Computed values

r²SCAN+rVV10 run on Li2SrGeTe4 [I-42m] finished: E_f = -0.97 eV per atom
r²SCAN+rVV10 run on Ba₃AsBr₂ [Immm, no. 71] finished: E_f = -1.91 eV per atom